According to DD-PBE0 on HSE06 geometries, a complex of Hf-site Si and Hf-site Sc (SiHf–ScHf) in hafnia (#29) (charge -2, spin 1/2, about C1 symmetry, nucleus: O with 1 Si at 1.70 Å and 2 Hf at 2.09 to 2.24 Å, 1.7 Å from the atom with the most spin) (remark: the electron may be partly the host's own) has an isotropic hyperfine parameter a for ¹⁷O of -38.5 MHz, an anisotropic ¹⁷O hyperfine coupling constant b (A∥ = a + 2b) of -6.53 MHz and a net unpaired spin inside the atomic Voronoi polyhedron of 0.040 electrons. According to HSE06, C on Al's site next to Ca on Al's site in α-Al2O3 (R-3c) (charge -1, spin 1/2, about C1 symmetry, nucleus: O with 1 C at 1.35 Å and 2 Al at 1.89 to 2.08 Å, 1.35 Å from the atom with the most spin) has an isotropic hyperfine parameter a for ¹⁷O of -38.9 MHz, an anisotropic ¹⁷O hyperfine coupling constant b (A∥ = a + 2b) of -12.7 MHz, a ¹⁷O NQCC of -8.22 MHz, an EFG asymmetry (V_xx − V_yy)/V_zz of 0.59, a net unpaired spin inside the atomic Voronoi polyhedron of 0.065 electrons and a spin-up minus spin-down s occupation in the atom's PAW sphere of 0.004 electrons. According to DD-PBE0 on HSE06 geometries, Hf-site Zn (ZnHf) in HZO (#7) (polar orthorhombic phase, Hf and Zr in alternate (001) planes, charge -1, spin 1/2, about C1 symmetry, nucleus: O with 2 Zr at 2.05 to 2.14 Å and 1 Hf at 2.15 Å, 2.77 Å from the atom with the most spin) (remark: this charge is never the stable one) has an isotropic hyperfine parameter a for ¹⁷O of -5.23 MHz, an anisotropic ¹⁷O hyperfine coupling constant b (A∥ = a + 2b) of -4.57 MHz, a ¹⁷O NQCC of 2.20 MHz and a net unpaired spin inside the atomic Voronoi polyhedron of 0.024 electrons. At the r²SCAN on HSE06 geometries level, Zr-site Rh (RhZr) in monoclinic zirconium dioxide (#14) (charge +2, spin 3/2, about C1 symmetry, nucleus: O with 4 Zr at 2.16 to 2.32 Å, 4.81 Å from the atom with the most spin) (remark: a lower, rearranged state exists; in a test radical the isotropic part was over 25% off the all-electron value) shows an isotropic hyperfine parameter a for ¹⁷O of -2.18 MHz and an anisotropic ¹⁷O hyperfine coupling constant b (A∥ = a + 2b) of -1.75 MHz.